Calculated properties

[r2SCAN+rVV10] TaTl3O4 [I-43m]: harmonic average of the effective mass of holes over crystal directions = 1.441 mₑ
[GLLB-SC] ZnCa2N2 [I4/mmm], biaxial ε∥ = +1.6%, (001) plane: harmonic average of the effective mass of holes over crystal directions = 0.794 mₑ